Simulation summary

At the PBEsol on HSE06 geometries level, Zr on Hf's site in HfO2 (space group Pca21) (charge -1, spin 1/2, about C1 symmetry, nucleus: Zr with 7 O at 2.10 to 2.29 Å, part of the defect and with the most spin) (remark: the electron may be partly the host's own) shows a net spin on the atom (in its Voronoi cell) of 0.363 electrons.
According to HSE, the B_Si–S_C center in 4H-SiC (4H polytype, charge 0, spin 1/2, on the hexagonal site of C and the hexagonal site of Si, about Cs symmetry, nucleus: C with 4 Si at 1.84 to 1.89 Å, 1.84 Å from the atom with the most spin) (remark: the cell is far too small for this state; sensitive to the k-mesh) has a net spin on the atom (in its Voronoi cell) of 0.017 electrons, a net s spin on the atom (in its PAW sphere) of 0.005 electrons and a net p spin on the atom (in its PAW sphere) of -0.005 electrons.